DFT results

DFT (PBE) gives the TiNbRu2(110) surface (P4/mmm, no. 123) (t_film = 8.7 Å) a surface formation energy of 2.25 J/m2.